DFT results

r2SCAN+rVV10 predicts that HfRu(100) (Pm-3m) grown on WO3(001) (P4/nmm) has a minimum atom–atom distance between film and substrate of 1.97 Å and an interface dipole (ID) of -1.94 eV.